| compound | space group | case | method | remark | surface energy [J/m²] |
|---|---|---|---|---|---|
| Cs2Hf2Ge3Ta2O16 (001) | Cmm2 | - | r²SCAN | may be polar | 1.0 |
| Tc2IrN | P-6m2 | (0001) surface | r²SCAN | - | 1.6 |